{"compound": "a free-standing (110) film of 8 cation layers cut from polar orthorhombic (Pca21) ZrO2", "system": "polar axis c, with 1 × (O replaced by 2 F) on each face per 37 Å² cell", "method": "r²SCAN on r²SCAN+rVV10 geometries", "remark": "not checked against measurements", "surface energy (mean of both faces, relative to the crystal and free HF and H2O at 0 K) [J m⁻²]": 0.3, "total energy referenced to the monoclinic (P21/c) bulk crystal and isolated HF and H₂O at T = 0 K [meV per cation]": 135.2, "bulk energy difference ΔE, parent phase minus monoclinic (P21/c) phase [meV per cation]": 50.0, "E(products) − E(reactants) per O replaced by 2 F when the clean slab reacts with HF and liberates H₂O [eV]": -3.155, "absolute vacuum-level difference between the two surfaces [eV]": 0.00}
{"compound": "M-phase (P21/c) Hf₀.₅Zr₀.₅O₂ (1̄11) film with 5 layers of metal ions and vacuum on both sides", "system": "ordered in alternate Hf and Zr planes, lattice relaxed in the film plane, areas from the initial cut, zero adsorbate coverage", "method": "PBEsol on r²SCAN+rVV10 geometries", "remark": "not checked against measurements", "surface energy (mean of both faces) [J m⁻²]": 1.1, "ΔE vs. bulk monoclinic (P21/c) [meV per cation]": 298.2, "absolute vacuum-level difference between the two surfaces [eV]": 0.02}
{"compound": "M-phase (P21/c) HfO₂ (1̄01) film with 12 layers of metal ions and vacuum on both sides", "system": "clean slab", "method": "one-shot HSE06 on r²SCAN+rVV10 orbitals and geometries", "remark": "not checked against measurements", "surface energy (mean of both faces) [J m⁻²]": 1.5, "ΔE vs. bulk monoclinic (P21/c) [meV per cation]": 265.0}
{"compound": "IrSi", "space_group": "Pnma", "system": "(201) surface, outer planes as cut: Si/Ir/IrSi/IrSi at depths of 0.0/0.4/0.6/1.6 Å, axes: 5.6 × 3.3 × 6.3 Å", "method": "rev-vdW-DF2", "remark": "not checked against measurements", "surface energy [J m⁻²]": 2.6}
{"compound": "platinum dialuminide(110) slab", "space_group": "Fm3̄m", "method": "r²SCAN+rVV10//rev-vdW-DF2", "remark": "not checked against measurements", "surface energy [J m⁻²]": 1.7}
{"compound": "tantalum trialuminide(211) slab", "space_group": "I4/mmm", "system": "outer planes as cut: Al/Ta/Al/Al at depths of 0.0/0.4/0.8/1.3 Å, axes: 3.8 × 3.8 × 8.6 Å", "method": "optB88-vdW//rev-vdW-DF2", "remark": "not checked against measurements", "surface energy (at mid-range chemical potentials) [J m⁻²]": 2.2}
{"compound": "free-standing (0001) film of 8 cation layers cut from layered hexagonal (P63/mmc) ZnO", "system": "hkl relative to a 3.4 Å × 3.4 Å × 4.4 Å cell, unpassivated", "method": "r²SCAN on r²SCAN+rVV10 geometries", "remark": "not checked against measurements", "surface energy (mean of both faces) [J m⁻²]": 0.5, "ΔE vs. bulk WZ (P63mc) [meV per cation]": 203.1, "energy of the crystal that it was cut from relative to the bulk wurtzite (P63mc) phase [meV per cation]": 118.4, "absolute vacuum-level difference between the two surfaces [eV]": 0.01}
{"compound": "HfSi", "space_group": "Pnma", "system": "(111) surface, outer planes as cut: Si/Si/Hf/Si at depths of 0.0/0.4/1.0/1.2 Å, axes: 6.9 × 3.8 × 5.2 Å", "method": "rev-vdW-DF2", "remark": "not checked against measurements", "surface energy (at mid-range chemical potentials) [J m⁻²]": 2.0, "surface energy (Si-poor limit) [J m⁻²]": 2.1, "surface energy (Si-rich limit) [J m⁻²]": 1.8}
{"compound": "freestanding corundum-type Al₂O₃ (α phase, R3̄c) nanosheet with (0001) faces and a thickness of 12 cation layers", "system": "hkl relative to a 4.8 Å × 4.8 Å × 13.0 Å cell, unpassivated", "method": "r²SCAN on r²SCAN+rVV10 geometries", "remark": "not checked against measurements", "surface energy (mean of both faces) [J m⁻²]": 1.9, "energy relative to the bulk α (corundum, R-3c) phase [meV per cation]": 194.7, "absolute vacuum-level difference between the two surfaces [eV]": 0.00}